Simulation summary

Crystal; Space group; Case; Method; Remark; Result
gas-phase ion-pair dissociation e⁻ + BClI → BCl⁺ + I⁻ + e⁻; -; -; PBE0-D3(BJ)//ωB97X-D3(BJ); not checked against measurements; thermodynamic threshold (T = 0 K) 8.97 eV
the reaction NiCp2* → Ni(cyclo[CCHCHCHCH])(Cp)* + H* on Ni/Si-terminated NiSi(111) precovered with 1.9 (Cp) per nm²; -; 1.54 nm² cell; r2SCAN+rVV10//rev-vdW-DF2; the same calculation in rev-vdW-DF2 missed its lab check on clean surfaces' barriers; "activation energy (Ea) relative to the adsorbed reactant state 0.84 eV; ΔETS relative to the clean surface (gas-phase reference for both) 0.40 eV"
Pca2₁ Hf0.5Zr0.5O2 with 12.5% Al on cation sites, compensated by vacancies on 3.12% of O sites; -; no applied stress, one SQS realization with cell contents Hf14Zr14Al4O62; r2SCAN+rVV10; "the polar phase is strongly distorted; a more distorted form of the stress-free polar phase is lower"; "effective coordination number around O 3.1; average bond length of O 2.086 Å"
amorphous In-Ga-Zn oxide (In:Ga:Zn = 2:1:1); -; "12 non-hydroxyl O atoms (those within 4 Å of the defect) at interstitial H (charge -1; as a hydroxyl; nearest metals Zn at 2.5 Å, Zn at 2.6 Å, Ga at 2.7 Å, In at 2.8 Å and Ga at 3.0 Å)"; r2SCAN; "not checked against measurements; a learned potential made the glass; the structure isn't a minimum in HSE06; metals trap two of the electrons, and in HSE06 such forms are almost never as stable as charge +1; includes a lasting rearrangement of the glass; without the cell's charged background, about 0.2 eV higher per unit of positive charge"; mean O 1s ΔBE (initial state, same atoms, defective minus defect-free) 0.00 eV
Si3N4(0001) (β phase, clean surface); -; band of the symmetric C-H stretch of CH3 bonded to C (3 modes per cell) at the reacting site after the step Hf(NEtMe)4 → Hf(NEtMe)3* + NEtMe*, 1.5 nm² surface cell; PBEsol; "not checked against measurements; the product may have lower forms"; IIR per cell (E ⊥ surface) 38 km/mol
gaseous SiCl3I; -; name: trichloroiodosilane; ωB97M-V without VV10//ωB97X-D3(BJ); -; total dipole moment 0.43 D
reaction Ni(CH2CHCH2)(Cp)* + H* → Ni(CH2CHCH2)* + CpH* on Ni-terminated δ-Ni2Si(100) (axes b < a < c); -; -; rev-vdW-DF2; this method puts whole depositions too far uphill; ΔE of reaction with adsorbates at infinite separation -0.45 eV
pristine (111) facet of Cu; -; ordered monolayer of the alcohol C4H10O (R-OH → RO* + ½ H2, R = butyl), surface density 5.21 molecules per nm², 2 in each cell; optB88-vdW on rev-vdW-DF2 geometries; not checked against measurements; energy change per molecule on reaction of the gas with the uncoated surface (negative if energy is released) -0.60 eV
EtCOOH adsorbed on bare α-MoO3(010); -; molecularly adsorbed at 0.77 per nm²; RPBE-D3//r2SCAN+rVV10; -; adsorption energy E_ads (negative = exothermic) -0.38 eV
wurtzite AlN; P63mc; Si on N's site, charge +1, spin 1, about Cs symmetry, nucleus: Al with 3 N at 1.84 to 1.87 Å and 1 Si at 2.31 Å, 2.31 Å from the atom with the most spin, mean of 2 alike; HSE06; -; "²⁷Al quadrupolar coupling constant 9.33 MHz; η 0.42; net spin within the atom's Voronoi cell 0.126 electrons; s-projected spin magnetization within the atom's PAW sphere 0.008 electrons; spin-up minus spin-down p occupation in the atom's PAW sphere 0.037 electrons; d-orbital spin population in the atom's PAW sphere 0.016 electrons"
interstitial H atom near the interface of Al2O3 with Al0.25Ga0.75N(0001); -; 1.4 Å into the amorphous Al2O3 from interface 1, the Ga face, (0001), of Al0.25Ga0.75N against Al2O3, bonded to 1 H at charge +1, bonded to 1 Al + 1 Ga at charge -1; r2SCAN; "one site in one model; a metastable level in HSE06; the defect moves or rebonds away from this site; the same calculation in HSE06 missed its lab check"; +1/0 trap level above the Al0.25Ga0.75N valence band edge 2.54 eV
monoclinic (P21/c) ZrO2 with Ba on 3.12% of the cation sites and compensating vacancies on 1.56% of the O sites; -; stress-free, one quasi-random Zr31BaO63 cell; PBEsol; -; "mean strain-clamped static permittivity, electronic plus ionic 21.1; smallest principal component of the clamped static dielectric tensor 17.4; middle principal static relative permittivity at fixed strain 22.4; largest principal low-frequency dielectric constant, clamped (fixed strain) 23.4"
cubic In2O3; -; Fe at the In position, charge +2, spin 3/2, on the In site with 6 O at a mean 2.18 Å, about S6 symmetry, nucleus: In with 6 O at 2.10 to 2.33 Å, 3.33 Å from the atom with the most spin, mean of 6 alike; PBEsol on HSE06 geometries; -; net spin within the atom's Voronoi cell 0.007 electrons
reaction Rh(EtCp)(chd)(g) + 39/4 O2(g) → Rh(s) + C6H6(g) + 7 CO2(g) + 11/2 H2O(g); -; chd: 1,3-cyclohexadiene; ωB97M-V with measured sublimation enthalpies; this method missed its lab check; ΔrH(298 K) -42.82 eV
CH3C(CH2)CH2_ads → TMM_ads + H_ads on the (0001) face of Ru; -; tmm: trimethylenemethane; optB88-vdW//rev-vdW-DF2; not checked against measurements; ΔE of reaction with adsorbates at infinite separation -0.55 eV
La2InSi2; Pbam; r²SCAN geometry, c < a < b setting; PBEsol + Boltzmann transport with a constant mean free path; "the same calculation in r2SCAN missed its lab check; so anisotropic that a polycrystal's value can lie far from the mean"; "effective carrier density derived from the magnitude of the averaged Hall coefficient at 295 K 0.532 ×10²² cm⁻³; Hall mobility μH at 295 K per nanometer of mean free path 3.53 cm² V⁻¹ s⁻¹"
gaseous Ti(OEt)4; -; name: tetraethoxotitanium; ωB97M-V//ωB97X-D3(BJ); -; energy of the optimised cation relative to the vertically ionised molecule -0.87 eV
Mo(100) slab, initially bare, with F surface coverage of 1.3 atoms per square nanometre; -; removal of one surface atom as Mo(g), 0.79 nm² supercell; RPBE//r2SCAN+rVV10; "not checked against measurements; a rebuilt layer, which a real surface needn't reach; an upper bound; r2SCAN+rVV10's magnetism here may be an artefact"; removal energy at the easiest site found, with any ligands taken from the surface 5.84 eV
Pca2₁ HfO2 with 12.5% Er on cation sites, compensated by vacancies on 3.12% of O sites; -; zero stress, single Hf28Er4O62 SQS, homogeneous polarization switching via Pbcm, O ions crossing the cation planes; HSE06 on r2SCAN+rVV10 geometries; 4f levels left out; calculated Eg (at the transition state) 4.9 eV
fluorinated monoclinic ZrO2(-111), with 18.0 F per nm²; -; reaction Zr* + 4 F* + 4 Si(CH3)3(OCH3)(g) → Zr vacancy + Zr(OCH3)4(g) + 4 SiF(CH3)3(g) at a top Zr atom (originally bonded to already come out onto the surface, 6.4 Å from its site, and has 6 F), in a rebuilt form of the surface, 1.33 nm² cell; RPBE//r2SCAN+rVV10; "r2SCAN+rVV10 missed its lab check on which materials etch; the surface has many rebuilt forms, and lower ones may exist; the surface is metastable, as it has a lower form"; energy of the overall reaction per atom removed 0.57 eV
amorphous InGaZnO4 with 6.9 OH/nm²; -; "reaction O-H* + O-ZnEt* → (O)2Zn* + C2H6 (later ligand exchange; following O-H* + ZnEt2 → O-ZnEt* + C2H6; the grafted Zn is bonded to two O of the surface), 1.16 nm² supercell"; r2SCAN+rVV10; "this method missed its lab check on barriers; a higher saddle may lie on the way; may be largely strain; one patch of a glass that a learned potential made"; "reaction barrier 1.72 eV; ΔE‡_rev (adsorbed products) 0.91 eV"
gas-phase reaction Si(OCH3)3(CH2CH2CH3) + C6H5OH → Si(OCH3)2(OC6H5)(CH2CH2CH3) + CH3OH; -; "second reactant: a molecular model of a phenolic hydroxyl; surface modeled: an oxidised carbon mask, or a resist"; r2SCAN-D4//ωB97X-D3(BJ); not checked against measurements; molar reaction enthalpy ΔrH at T = 298 K -0.1 kJ/mol
tetragonal SrTiO3; -; Ti vacancy, in the q = -4 charge state; r2SCAN; such values missed their lab check; O 1s binding-energy shift from the defect-free crystal in the initial-state approximation (average of 6 atoms 2.1 Å from the defect center) -0.56 eV
YAl3N4; Cm; Ni interstitial, chemically ordered alloy, elemental reservoirs (Δμi = 0 for all species); r2SCAN with HSE06 band edges; "a lower state may be missing; not checked against measurements"; "E_form (EF at midgap) 1.86 eV; equilibrium charge state for a mid-gap Fermi level 1 e"